Na₃Cu(PO₄)₂ [C2/m, monoclinic] was studied in r2SCAN meta-GGA, where its mass density equals 3.46 g/cm³, its E_hull (compound itself excluded from the hull) equals 34 meV per atom and its cohesive energy equals 4.70 eV/atom. Tl₂Cu₃O₄ [C2/m, monoclinic] was studied in r²SCAN+rVV10, where its mass density equals 7.65 g/cm³, its E_hull (compound itself excluded from the hull) equals 72 meV per atom and its cohesive energy equals 3.86 eV/atom. Within r²SCAN+U, ZrVO₃(PO₄) [R3, rhombohedral] is found to have a mass density of 2.71 g/cm³ and an E_hull (compound itself excluded from the hull) of -3 meV per atom. Cs₂MnMoF₆ [P2/c, monoclinic] was studied in r²SCAN+U, where its mass density equals 4.36 g/cm³ and its E_hull (compound itself excluded from the hull) equals 172 meV per atom. Co₂Pt₄Ga [C2/m, monoclinic] was studied in r2SCAN meta-GGA, where its mass density equals 16.29 g/cm³, its E_hull (compound itself excluded from the hull) equals 48 meV per atom, its cohesive energy equals 5.28 eV/atom and its total density of states (TDOS) at EF equals 0.47 per eV per atom. Within r2SCAN meta-GGA, La₂V₃O₉ [P4/mmm, tetragonal] is found to have a mass density of 5.69 g/cm³, an E_hull (compound itself excluded from the hull) of 77 meV per atom, a cohesive energy of 6.48 eV/atom and a total density of states (TDOS) at EF of 0.26 per eV per atom. Within DFT (PBE), FeNiP [P-62m] is found to have a mass density of 7.31 g/cm³, an E_hull (compound itself excluded from the hull) of 20 meV per atom, a cohesive energy of 4.86 eV/atom and a total density of states (TDOS) at EF of 0.75 per eV per atom. Within r2SCAN meta-GGA, AuScO₂ [R3̄m, rhombohedral] is found to have a mass density of 8.24 g/cm³, an E_hull (compound itself excluded from the hull) of 18 meV per atom and a cohesive energy of 5.71 eV/atom.